First-principles data

Task: estimate the r²SCAN molecular dynamics result for the recoil ejection of HfCl from the surface of HCl-modified hydroxylated m-HfO₂(1̄11) (2.3 terminal + 2.3 bridging OH/nm², plus 0.8 HCl/nm²) (14.87 eV recoil of HfCl as a whole along the outward surface normal, 6 Hf-O bonds to the surface, Hf 2.41 Å below the highest atom, 1.31 nm² cell, 0 K, single trajectory, departing fragment = kicked atoms plus any ligands still attached, minus any atoms that broke away) (remark: may be off, as the trajectory didn't conserve energy well).
Answer: μ of the departing fragment within its integration spheres at 176.8 fs 0.00 μB, μ of the departing fragment within its integration spheres at 229.3 fs 0.00 μB, μ of the departing fragment within its integration spheres at 289.3 fs 0.00 μB and μ of the departing fragment within its integration spheres at 361.3 fs 0.00 μB